At the hybrid DFT (HSE06) level, Cs3Ta2NbO9 (Cmmm) shows a computed smallest direct gap of 2.850 eV. At the rVV10 level, 2H-SnS2 (+1.6% biaxial strain in the (10-10) plane, other dimensions held) shows a computed smallest direct gap of 1.094 eV. In the lab, unstrained SnS2 (CdI2 type, P-3m1) shows a smallest direct gap of 2.88 eV (single crystal, forbidden direct transitions, optical absorption).